When orthorhombic ZrSi (space group Cmcm, #63) (Zr-rich by 0.2 at.%) is calculated with PBEsol + dilute-defect thermodynamics (remark: the same calculation in r2SCAN missed its lab check on diffusion in compounds; a lower path may exist), the effective activation energy at 300 °C of diffusion by the Zr vacancy, formation plus migration (along a) is 7.76 eV, the effective activation energy at 300 °C of diffusion by the Si antisite-vacancy pair, formation plus migration (along a) is 13.76 eV and the effective activation energy at 300 °C of diffusion by the Zr interstitial, formation plus migration (along a) is 7.40 eV.
When Cu2Sb (space group P4/nmm) (r2SCAN structure) is calculated with LAK, the mean Fermi velocity is 10.2 ×10⁵ m/s.
We ran r2SCAN+rVV10 on the reaction [C2H3O2]* + AlMe3 → Me* + [C2H3O2]AlMe2* (AlMe3 = trimethylaluminium) at a full inhibitor layer of acetic acid (bound by AcOH → C2H3O2* + ½ H2; 6.7 per nm²) on bare Cu(111) slab (A = 1.48 nm² per cell) (remark: not checked against measurements; the top may be a constrained point on the way into the layer) and found that its transition-state energy (relative to the separated reactants) is -0.17 eV.
We ran one-shot HSE06 on r2SCAN+rVV10 orbitals and geometries on a slab model of the monoclinic Hf0.5Zr0.5O2 (001) surface (P21/c, free-standing, 6 cation layers) (Hf planes alternating with Zr planes, HCl coverage: 2 per 27 Å² cell on each face) (remark: not checked against measurements; sensitive to the arrangement of H; the k-mesh can miss a band edge) and found that its electron affinity (from the bulk band edge, face with the higher vacuum level) is 4.28 eV and its electron affinity (from the bulk band edge, face with the lower vacuum level) is 4.11 eV.
When the reaction PF2O* → PF2* + O* on Ir(111) is calculated with rev-vdW-DF2 (remark: this method missed its lab check), the activation barrier from the adsorbed reactant is 1.79 eV.
When substitutional Cl (Cl_Ni) in the off-centre configuration in orthorhombic Ni5Al3 (space group Cmmm, #65) (Wyckoff 4h Ni site, lattice parameter a smaller than b) is calculated with r2SCAN + defect scattering theory (remark: not checked against measurements), the residual resistivity in the dilute limit (averaged over directions) is 40.8 μΩ cm per at.%, the residual resistivity in the dilute limit (along a) is 33.0 μΩ cm per at.%, the residual resistivity in the dilute limit (along b) is 55.3 μΩ cm per at.% and the residual resistivity in the dilute limit (along c) is 34.0 μΩ cm per at.%.
When a 4-atom W cluster on bare β-Si3N4(0001) (lowest form found, unreacted with the surface) is calculated with PBEsol (remark: the same calculation in r2SCAN+rVV10 missed its lab check; the surface is metastable, as it has a lower form), the binding energy per atom against isolated adatoms (positive if bound) is 0.05 eV, the energy to detach one atom as an isolated adatom is -0.37 eV, the energy per atom relative to the bulk metal is 1.68 eV and the binding energy per atom against free atoms (positive if bound) is 7.47 eV.
When RhCl(PF3)2 adsorbed on the Al/Rh termination of RhAl(110) is calculated with rev-vdW-DF2 (remark: this method missed its lab check; some starts fell apart, so it may be short-lived), the adsorption energy (negative if bound) is -3.07 eV and the formation energy (against Rh(s), HCl(g), HF(g), PH3(g) and H2(g)) is -5.76 eV.
We ran transition-state theory on HSE06-D3(BJ)//r2SCAN+rVV10 on the etch step CHF3(g) → CHF2 (on 1 Hf and 1 O) + F (on 2 Hf) (CHF3 breaking its C-F bond) on bare monoclinic HfO2(001) (1.06 nm² cell) (remark: not checked against measurements; the surface is metastable, as it has a lower form) and found that its log10 of the rate of crossing the barrier in s⁻¹ (from the gas at 1 Torr, per free site, 25 °C) is -1.8, its log10 of the rate of crossing the barrier in s⁻¹ (from the gas at 1 Torr, per free site, 250 °C) is -0.2, its log10 of the rate of crossing the barrier in s⁻¹ (from the gas at 1 Torr, per free site, 600 °C) is 0.9, its log10 of the rate constant of crossing the barrier in s⁻¹ (from the adsorbed state, 25 °C) is 1.5, its log10 of the rate constant of crossing the barrier in s⁻¹ (from the adsorbed state, 250 °C) is 6.3 and its log10 of the rate constant of crossing the barrier in s⁻¹ (from the adsorbed state, 600 °C) is 9.0.
When an N atom (bonded to N and O, and to 2 Mo of the surface) of intact adsorbed N2O on Mo(110) (clean surface) (areal coverage of 0.89 per square nanometer) is calculated with RPBE ΔSCF on r2SCAN+rVV10 geometries (remark: not checked against measurements; at best metastable, as a reacted form is lower), the core-level N 1s binding-energy shift (relative to N bonded to N and O in gaseous N2O, after adding the adsorbate-free surface's work function) is -7.88 eV.
We ran ωB97M-V//ωB97X-D3(BJ) on the gas-phase dissociative electron attachment e⁻ + Si(NH2)(OMe)3 → Si(OMe)3 + NH2⁻ (remark: not checked against measurements) and found that its thermochemical threshold energy at 0 K is 4.34 eV.
When N at a vacancy trap on the Al sublattice of tetragonal TiAl3 (space group I4/mmm, #139) (lowest-energy Al site, N coordinated by 3 Al and 2 Ti, vacancy formation energy included, N referenced to N2 gas and Al to the pure element) is calculated with r²SCAN (remark: not checked against measurements), the solution energy (without zero-point energy) is 0.60 eV and the solution energy (with zero-point energy) is 0.62 eV.
When an S vacancy with added 2 F near the interface of amorphous SiO2 on monolayer MoS2 (1.5 Å from interface 1, on the MoS2 monolayer side) is calculated with HSE06+D3(BJ) (remark: one site in one model; a nearby site is lower; a lower state of another sort isn't counted; includes a wider rearrangement of the stack; not checked against measurements), the binding energy (positive if bound) relative to 2 free F atoms (charge -2 before and after) is 7.39 eV.
We ran HSE06 ΔSCF on r2SCAN geometries on the O atom (of those within 4 Å) whose 1s level changes most at an O vacancy holding one H (charge +1) in amorphous 5:1:3 indium-gallium-zinc oxide (remark: not checked against measurements; a learned potential made the glass; some sites aren't minima in HSE06; some sites include a lasting rearrangement of the glass) and found that its scatter (1σ) of the core-level O 1s binding-energy shift (over 12 sites) is 0.39 eV.
We ran r2SCAN-D4//ωB97X-D3(BJ) on the gas-phase dissociative ionization e⁻ + Mo(cod)(CO)4 → Mo(cod)(CO)3⁺ + CO + 2 e⁻ (cod: 1,5-cyclooctadiene) (remark: not checked against measurements) and found that its thermochemical threshold energy at 0 K is 8.67 eV.
We ran harmonic transition-state theory on rev-vdW-DF2 on the reaction SiClN(CH3)2* → N(CH3)2* + SiCl* on Si-terminated tetragonal MoSi2(112) (remark: this method missed its lab check on barriers; the surface itself rearranges) and found that its log10 of the backward rate constant in s⁻¹ (300 °C, per site at unit coverages) is 10.5.
When a (0 2 1) slab of NiSi2 (fluorite structure, unreconstructed, terrace ending in a whole Si-Ni-Si layer, vicinal to (111), third lowest-energy edge termination in PBEsol at midway chemical potentials, whose least coordinated atom is Si with 4 neighbours, stoichiometric) is calculated with r2SCAN+rVV10 on rescaled PBEsol geometries (remark: not checked against measurements), the surface energy is 1.83 J/m².
We ran r²SCAN on F-decorated O vacancy near the interface of amorphous SiO2 on amorphous InGaZnO4 (a-SiO2 side of interface 1, d = 5.6 Å) (remark: one site in one model; not checked against measurements) and found that its passivation reaction energy (negative if exothermic) exchanging atoms with F2 molecules (Fermi level at mid-gap of amorphous InGaZnO4) is -4.54 eV and its passivation reaction energy (negative if exothermic) from HF, releasing 1/2 H2 (Fermi level at mid-gap of amorphous InGaZnO4) is -1.72 eV.
When an F atom (in F4S, which has no bond to the surface; bonded to S; F-S 1.68 Å; one of 2 alike) of reacted SF6 (split into F4S (with no bond to the surface) and 2 × F (on Si)) on Si(100)-(2×1):H with H–Si–Si–H dimers (areal coverage of 0.85 per square nanometer) is calculated with r2SCAN ΔSCF on r2SCAN+rVV10 geometries (remark: not checked against measurements; other products may be lower; less sure, as electrons probably drifted into a level that the hole pulls down), the core-level F 1s binding-energy shift (relative to F bonded to S in gaseous SF6) is -4.35 eV and the final-state (screening) part of the F 1s shift (relative to F bonded to S in gaseous SF6) is -2.44 eV.
We ran r2SCAN ΔSCF on r2SCAN+rVV10 geometries on a B atom (bonded to 3 F, and to O of the surface) of intact adsorbed BF3 on (0001) face of ruthenium with 25% of its hcp hollows filled by oxygen in a 2×2 superstructure (areal coverage of 0.99 per square nanometer) (remark: its lab check passed, but had no case like this) and found that its core-level B 1s binding energy (from the Fermi level, calibrated to one measured line) is 193.22 eV.
We ran rev-vdW-DF2//r2SCAN+rVV10 on the removal of one surface atom as H2O(g) on rearranged form of hydroxylated hexagonal La2O3(0001), with OH, after adsorbing 5.0 HF per nm² (1.20 nm² cell) (remark: not checked against measurements; a rebuilt layer, which a real surface needn't reach; an upper bound) and found that its removal energy (at the easiest site found, with any ligands taken from the surface) is 1.25 eV.
We ran r2SCAN on r2SCAN+rVV10 geometries on a free-standing (111) film of 5 cation layers cut from polar orthorhombic (Pca21) ZrO2 (polar axis c, 1×2 cell, with 3 × (OH⁻ added on the positive face and H⁺ added on the negative face) per 92 Å² cell) (remark: not checked against measurements) and found that its energy of the crystal that it was cut from relative to the bulk monoclinic (P21/c) phase is 50.0 meV per cation.
When a-In-Ga-Zn-O (In:Ga:Zn = 1:4:1) containing an H_i defect (174-atom supercell, sample 4) is calculated with HSE06 (relaxed in HSE06) + transition-state theory with r2SCAN prefactors (remark: a learned potential made the glass; the activation energy is too high, to judge by measurements), the activation energy of the defect's diffusivity (charge +1, 100 to 400 °C) is 1.57 eV and the log10 of the diffusivity's Arrhenius prefactor in cm²/s (charge +1, 100 to 400 °C) is -1.7.
We ran r²SCAN on a Ga atom (neighbours O at 1.84, 1.89, 1.92 and 2.11 Å; H at 1.71 Å; nearest metal Ga at 2.90 Å; 1.71 Å from the defect) at an O vacancy holding one H (charge 0; as H on metal; the missing O was bonded to 4 Ga; nearest metals Ga at 1.6 Å, Ga at 2.0 Å, Ga at 2.2 Å, Ga at 2.2 Å and Ga at 3.3 Å) in amorphous Ga2O3 (remark: not checked against measurements; a learned potential made the glass; it may ionize in a larger cell; this method's Ga and In couplings were 30 to 70% too small in two measured radicals; the isotropic part lacks core polarization; this form is never the stable one in HSE06) and found that its isotropic ⁶⁹Ga hyperfine coupling is 487 MHz, its principal ⁶⁹Ga hyperfine value (smallest in size) is 466 MHz, its principal ⁶⁹Ga hyperfine value (middle in size) is 467 MHz and its principal ⁶⁹Ga hyperfine value (largest in size) is 526 MHz.
We ran RPBE//rev-vdW-DF2 on the reaction CHOH* → COH* + H* on Rh(211) (remark: not checked against measurements) and found that its reaction energy (each species adsorbed separately) is -0.33 eV.
When an F atom (bonded to 2 W of the surface) of reacted ClF3 (split into Cl (on W) and 3 × F (on W)) on bare W(110) (coverage 0.88 per nm²) is calculated with r2SCAN on r2SCAN+rVV10 geometries (remark: other products may be lower), the Bader charge of F (ground state) is -0.73 e, the Bader charge of F (with the core hole, counting its charge) is -0.06 e and the adsorbate's gain of Bader electrons with the core hole (which overstates the charge transfer) is 0.36.
We ran r2SCAN+rVV10 on the band of the O-H stretch of hydrogen-bonded OH bonded to Si (one mode per cell) at the reacting site before the step O-H* + O-HfCl3* → (O)2HfCl2* + HCl (earlier: HfCl4 binds at O-H and loses Cl as HCl) on amorphous SiO2 with 4.1 OH per nm² (1.5 nm² cell) (remark: not checked against measurements; one small patch, and a learned potential made the glass) and found that its infrared intensity (per cell, field normal to the surface) is 18 km/mol.
We ran ωB97M-V//ωB97X-D3(BJ) on the gas-phase dissociative electron attachment e⁻ + TaCl4(NEtMe) → TaCl3(NEtMe) + Cl⁻ (remark: not checked against measurements) and found that its thermochemical threshold energy at 0 K is 0.12 eV.
When an excess Al atom in non-crystalline Y2O3 (in charge state +3, mean value across supercells) is calculated with r²SCAN (remark: not checked against measurements; a learned potential made the glass; may be too low, as a lower state was found), the barrier to migrate 10 Å from its lowest site is 3.81 eV.
When a Re-on-Sc substitution in monoclinic ordered Sc0.125Al0.875N (space group Cm, #8) (chemically ordered alloy) is calculated with HSE06 (remark: spin-orbit coupling matters here, and is left out; less sure for a partly filled d or f shell; the carriers may be the host's own; a charge may not be stable; the host's gap may be too narrow), the transition level above valence band (+4/+3) is 0.36 eV and the transition level below conduction band (+4/+3) is 5.01 eV.
When the surface reaction Pt(CH2CHCH2)2* → Pt(CH2CHCH2)(CH2CHCH)* + H* on the Si-terminated PtSi(011) surface (axes b < a < c) is calculated with optB88-vdW//rev-vdW-DF2 (remark: this method puts whole depositions too far uphill), the reaction energy (each species adsorbed separately) is -0.22 eV.
When B-doped wurtzite Al0.75Sc0.25N with B on 4.17% of cation sites (σ = 0, Al34Sc12B2N48 SQS (one configuration), lowest path found for P reversal of 48 f.u., no constraint on the path) is calculated with r2SCAN+rVV10, the volume per cation site (at the transition state) is 22.38 Å³, the c/a ratio (at the transition state) is 1.529 and the calculated band gap (at the transition state) is 3.15 eV.